We ran r²SCAN+rVV10 on the (10-1) surface of Ge3SbTe6 [P21/m] and found that its workfunction is 4.50 eV.
When a Co₃AlSi₅(111̄) slab [C2/c] (no spin) is calculated with r²SCAN, the workfunction is 4.55 eV.
We ran r²SCAN+rVV10 on a Tl₂Cu₂ZrTe₄(001) slab [C2/m] and found that its workfunction is 3.49 eV.
When the (01-12) surface of V3Ru4Si [R-3m] is calculated with r²SCAN, the workfunction is 3.68 eV.
When the (110) surface of GdRu2B2 [Fddd] is calculated with r²SCAN, the workfunction is 4.50 eV.
When an IrGa₃(0001) slab [P6₃/mmc] is calculated with r²SCAN, the workfunction is 4.52 eV.
We ran r²SCAN on a La₃Ni₃Sn₄(100) slab [I4̄3d] (no spin) and found that its workfunction is 3.20 eV.
We ran r²SCAN+rVV10 on an InTaS₂(0001) slab [P6̄m2] and found that its workfunction is 3.71 eV.
We ran GGA-PBEsol on a PdAu₆(0001) slab [R3̄m] and found that its workfunction is 4.97 eV.
We ran r²SCAN on a ThPt₂Si₂(201) slab [P4/nmm] and found that its workfunction is 3.67 eV.
When a PrRh₂Si₂(105) slab [I4/mmm] is calculated with r²SCAN, the workfunction is 3.70 eV.
We ran r²SCAN on a Mg₂ZrIr₃(100) slab [Cmmm] and found that its workfunction is 4.42 eV.